Formula	Space group	System	Theory	Remark	Result
adsorbed CH2C(CH)OH on Ir(111)	-	-	rev-vdW-DF2	this method missed its lab check	energy of formation from CH4(g), H2O(g) and H2(g) 2.48 eV
clean TiN(100) surface	-	reaction C5H4N* + H2O → pyridine + OH* at a full inhibitor layer of pyridine (bound by pyridine → C5H4N* + ½ H2; 4.5 per nm²), 1.78 nm² supercell, gas pressure 10 Pa	transition-state theory on rev-vdW-DF2//r²SCAN+rVV10	r2SCAN+rVV10 missed its lab check on layers' densities and losses	log10(r_net / s⁻¹) per site at 150 °C, competing reactions neglected 4.8; log10(r_net / s⁻¹) per site at 250 °C, competing reactions neglected 4.7; log10(r_net / s⁻¹) per site at 350 °C, competing reactions neglected 4.7; log10(r_net / s⁻¹) per site at 450 °C, competing reactions neglected 4.5
aqueous oxidation of the Si-Si bond of SiH-Si at a corner of a ten-atom cage cut from silicon and capped with H, as on a (111) face (a cluster model of silicon) by peracetic acid	-	etchant conc. 1 M, single-step oxidation, 3 added explicit H₂O	ωB97M-V/SMD//B3LYP-D4	this method missed its lab check	gas-phase electronic contribution to the activation free energy at 25 °C 132.0 kJ/mol; implicit solvation contribution to the free energy barrier at 25 °C -61.8 kJ/mol; zero-point energy contribution to the Gibbs free energy of activation at 25 °C -1.2 kJ/mol; finite-temperature enthalpy correction to the Gibbs free energy barrier (without ZPVE) at 25 °C 3.0 kJ/mol; entropic barrier −TΔS‡ at 25 °C 49.5 kJ/mol
SiI(CH3)3(a) → Si(CH3)3(a) + I(a) on the Cu(111) facet	-	-	rev-vdW-DF2	-	d(Si–I) at the transition state for the bond being cleaved 3.02 angstrom; ν_imag of the transition state (magnitude, slab frozen) 113 cm^-1; q_Bader(ads) at the TS 0.00 e; zero-point vibrational energy correction to the forward reaction barrier -0.02 eV
diamond cubic Si	Fd-3m	Zn on Si's site next to interstitial Cu, in its lowest form at each charge	r²SCAN	-	relaxation volume at charge -1, Fermi level at the top of the valence band 5.8 Å^3; ΔV_rel (q = -1, EF = EC) 8.7 Å^3; slope of defect formation energy vs. (001) biaxial tensile strain, charge state -1, Fermi level at VBM -45 meV/%; lowest slope of formation energy vs. tensile strain among defect orientations, uniaxial stress along [110], charge -1, Fermi level at the valence band maximum -30 meV/%; maximum strain derivative of the defect formation energy over orientations, uniaxial tension along [110], charge state -1, Fermi level at the VBM -11 meV/%
free pair of neutral niobium and xenon atoms	-	most stable electronic state found within the spin-unrestricted approach	scalar-relativistic r²SCAN	-	number of spin-up minus spin-down electrons with the atoms 2.4 Å apart 5; number of spin-up minus spin-down electrons with the atoms 2.6 Å apart 5; number of spin-up minus spin-down electrons with the atoms 2.8 Å apart 5; number of spin-up minus spin-down electrons with the atoms 3 Å apart 5
amorphous phase of InGaZnO4 (3 K/ps quench)	-	O atom (bonded to 3 In and 1 Zn; 3.99 Å from the defect) at an O vacancy holding one H (charge -1; as H on metal; the missing O was bonded to 2 Ga and 1 Zn; nearest metals Zn at 1.4 Å, Ga at 1.4 Å, Ga at 2.0 Å, Zn at 3.4 Å and Zn at 3.7 Å)	HSE06 on r²SCAN geometries	such values missed their lab check; a learned potential made the glass; it may ionize in a larger cell; metals trap two of the electrons, and in HSE06 such forms are almost never as stable as charge +1	¹⁷O quadrupole coupling constant (C_Q) 1.94 MHz
a-In–Ga–Zn–O with cation ratio In:Ga:Zn = 2:1:1	-	O atom (neighbours Ga at 1.89 Å (which has 4 O), Ga at 1.91 Å (4 O), In at 2.17 Å (5 O); 3.03 Å from the defect) at an O vacancy (charge +1; the missing O was bonded to 3 In; nearest metals In at 1.8 Å, In at 2.1 Å, In at 2.3 Å, In at 3.1 Å and Ga at 3.3 Å)	LAK on r²SCAN geometries	a learned potential made the glass; it may ionize in a larger cell; this form is never the stable one in HSE06	s-like net spin within the atom's PAW radius 0.011 electrons; p component of the local spin magnetization in the PAW sphere 0.051 electrons
β-Si3N4	P63/m	B on Si's site, charge -1, no free-carrier scattering, 1e20 defects/cm³, averaged over directions	HSE06 (partly with r²SCAN force constants) + T-matrix and Boltzmann transport	the same calculation in r2SCAN missed its lab check on dopants that give free carriers; this method makes the pure crystal's conductivity far too high	lattice thermal conductivity at 300 K with defect scattering from the mass difference only 181 W/mK
otherwise clean Si(001)-2×1 with one Ge atom in the nearest top site of the same kind that isn't bonded to the site	-	reaction H* + H* → H2(g) (recombinative desorption) at the two atoms of one dimer (Si-H and Si-H), cell cross-section 2.36 nm² parallel to the surface	transition-state theory on HSE06-D3(BJ)//r²SCAN+rVV10	r2SCAN+rVV10 missed its lab check on barriers	log10 of the rate constant in s⁻¹ at 400 °C -4.2; log10 of the rate constant in s⁻¹ at 600 °C -0.1; log10 of the rate constant in s⁻¹ at 800 °C 2.5; log10 of the rate constant in s⁻¹ at 1000 °C 4.2
cyclo[C(CH2CH3)CH(O)CHCHCHCH]* + O* → cyclo[C(CH2CH2)CH(O)CHCHCHCH]* + OH* on Ru(10-11)	-	-	harmonic transition-state theory on r²SCAN+rVV10//rev-vdW-DF2	the same calculation in rev-vdW-DF2 missed its lab check on barriers	log10 of the forward rate constant in s⁻¹ at 200 °C, per site at unit coverages -1.1; log10 of the forward rate constant in s⁻¹ at 300 °C, per site at unit coverages 1.2; log10 of the forward rate constant in s⁻¹ at 400 °C, per site at unit coverages 2.8; log₁₀(k_−1/s⁻¹), reverse step, per site with θ = 1 for each reacting adsorbate, T = 300 °C 2.6
amorphous indium-zinc oxide (1:1 In:Zn)	-	In atom (bonded to 5 O at 2.01 to 2.38 Å), pristine, quenched model 2	HSE06 on r²SCAN geometries	such values missed their lab check, which had only other elements; a learned potential made the glass	¹¹⁵In nuclear quadrupole coupling constant (C_Q) -409 MHz